Simulation summary

Crystal & Symmetry & Case & Functional & Remark & E_surf [J m-2] \\
\hline
hexagonal ZrAgAl(112̄0) surface & P6̄m2 & film thickness 4.5 Å & DFT-LDA & doubtful: it includes the strain energy of another functional's geometry & 1.9 \\